1. the reaction Ru(C2H5)Cp(CO)2* → RuCp(CO)2* + C2H5* on Ru(0001) precovered with 3.8 NH per nm², 1.59 nm² cell: harmonic transition-state theory on RPBE//rev-vdW-DF2 (remark: may be too fast, as any rise to the separated fragments isn't counted) log10 γ (reaction probability per gas-phase collision with the surface, no blocking by the layer, 300 °C) -14.7
2. the reaction Mo(CH2CHCH2)Cp(CO)2* → Mo(CH2CHCH2)(CO)2* + (Cp)* on Mo(110) precovered with 4.6 H per nm², 1.75 nm² cell: harmonic transition-state theory on optB88-vdW//rev-vdW-DF2 (remark: the same calculation in rev-vdW-DF2 missed its lab check on clean surfaces' barriers; may be too fast, as any rise to the separated fragments isn't counted; DFT didn't follow the whole path) log10 γ (reaction probability per gas-phase collision with the surface, no blocking by the layer, 300 °C) 0.0